We ran HSE on the (110) surface plane of La8AgCu2 (space group C2/m) (d_slab = 5.0 Å) and found that its DOS near EF (about ±0.2 eV) is 1.215 states/eV per atom.

When a neutral Mg vacancy (site 1 of 2) in MgZnO2 (space group Pmc21) (32-atom cell, from the pure elements) is calculated with MACE-MPA-0 (machine-learned potential), the ΔEf is 6.93 eV.

We ran GGA-PBEsol on a neutral Cu antisite on the P site (CuP) (7-fold site) in Ca3Mg2Cu2P4 (space group P-3m1) (33-site supercell, all Δμ = 0 relative to the elemental phases) and found that its ΔEf is 3.83 eV.

When Sb4AsPTeS3 (space group Cm) is calculated with HSE06+D3, the calculated band-gap energy is 0.59 eV.

We ran r²SCAN on a neutral Br monovacancy (VBr) in Cs2NaInBr6 (space group Fm-3m) (30-atom host supercell) and found that its avg. 1NN radial relaxation around the defect (+ outward, − inward) is 0.111 Å and its largest displacement of a host atom is 0.191 Å.

When EuTl3 (space group Pm-3m) is calculated with GGA-PBEsol, the calculated band-gap energy is 0.00 eV.

When the (100) surface of CsO2Cl (space group Cmcm) (12.9 Å film) is calculated with PBEsol+D3, the ionization potential (IP) is 4.38 eV.

We ran r²SCAN on a neutral In monovacancy (VIn) in Zr3Co2In3 (space group P31m) (24-site supercell, all Δμ = 0 relative to the elemental phases) and found that its ΔEf is 2.43 eV.

We ran DFT-LDA on MgHgZn2Se4 (space group I-4) and found that its hole conductivity effective mass (directional harmonic mean) is 0.183 m_e.

We ran PET-MAD-S 1.6+D3(BJ) (machine-learned potential) on ZnAlPS (space group R3m) (remark: without LO-TO splitting) and found that its highest Γ-point phonon frequency is 462 cm⁻¹.

When the (110) surface of VNi8 (space group I4/mmm) (10.4 Å film) is calculated with r²SCAN, the net magnetic moment μ is 0.31 μB/atom.

We ran GGA-PBEsol on a neutral Se antisite on the S site (SeS) (site 2 of 2) in Cd6S2SeTe3 (space group Cm) (36-site supercell, all Δμ = 0 relative to the elemental phases) and found that its ΔEf is 0.03 eV.

When the (11-20) surface of Pt2NiCuAl6 (space group P3m1) (6.2 Å film) is calculated with GGA-PBEsol, the work function Φ is 4.74 eV.

We ran r²SCAN on a neutral Mg vacancy in BaMg2InGa (space group I4mm) (25-atom cell) and found that its avg. 1NN radial relaxation around the defect (+ outward, − inward) is 0.041 Å and its largest displacement of a host atom is 0.135 Å.

When a (110) film of MgZrZn2 (about 9 Å thick, with Li for the outermost Mg) is calculated with GGA-PBEsol, the average nearest-neighbor distance ⟨dNN⟩ is 2.758 Å, the vertical distance between the top and bottom atoms is 7.061 Å and the substituent–host nearest-neighbor distance in the film is 2.836 Å.

We ran HSE on a neutral Ni monovacancy (VNi) (8-fold site) in Ni2Zn3Sn2 (space group P63/mmc) (42-atom host supercell) and found that its DOS near EF (about ±0.4 eV) is 0.230 states/eV per atom.